DFT results

diffusion of the interstitial B along the Σ5 (310)[001] symmetric tilt grain boundary in fluorite NiSi2
functional: PBEsol
remark: not checked against measurements; some host atoms leave their sites in the lowest form
energy of the defect at the boundary minus that of the same defect in bulk NiSi2: -3.19 eV